First-principles data

B3AlP3As in No. 25; HSE06 (remark: doubtful: it includes the strain energy of another functional's geometry); formation energy -0.28 eV per atom
Zr4Ti2VBi in No. 38; SOGGA11 (remark: doubtful: it includes the strain energy of another functional's geometry); formation energy -0.07 eV per atom
Pd4AuCuSn4 in No. 6; PBEsol; formation energy -0.38 eV per atom
Sr2Ni2GeSi in No. 99; r2SCAN; formation energy -0.51 eV per atom
V6PtAl in Pm-3; PBEsol; formation energy -0.33 eV per atom
Al4TaC5 in No. 87; r2SCAN; formation energy 0.15 eV per atom
GeBiSe in No. 12; PET-MAD-S 1.6+D3(BJ) (machine-learned potential); formation energy -0.09 eV per atom
CuO2F in C2221; WC (remark: doubtful: it includes the strain energy of another functional's geometry); formation energy -0.80 eV per atom